Computed values

## pristine (-111) facet of m-HfO2, surface Hf atom (bonded to 6 O, and to C of the adsorbate; 1.4 Å below the adsorbate-free surface's top heavy atom) beside intact adsorbed acetylacetone (enol), adsorption density 0.76 nm⁻²
r2SCAN ΔSCF on r2SCAN+rVV10 geometries results
remark: its lab check passed, but had no case like this; at best metastable, as a reacted form is lower; less sure for a transition metal in a compound
Hf 4f7/2 relative binding energy (substrate line set to zero): 0.01 eV
Hf 4f7/2 CLS in the initial-state approximation, relative to the substrate peak: 0.03 eV
final-state (screening) contribution to the Hf 4f7/2 binding energy shift from the substrate line: -0.02 eV